Simulation summary

Task: estimate the DFT (PBEsol) result for a thin film exposing the (101) face of Ca₃W₂N₆ (roughly 8 angstroms thick, using the ordered phase's crystallographic axes).
Answer: lattice parameter along the a axis 3.873 Å, length of lattice vector b 19.90 Å, average distance from each atom to its closest neighbor 2.007 Å and vertical distance between the top and bottom atoms 7.543 Å

Q: What does r2SCAN meta-GGA give for Zr_Hf (18-fold site) in Hf₂Ni₁₂P₇ in #174 (sublattice concentration 1/4)?
A: The energy of substitution is -0.5 eV.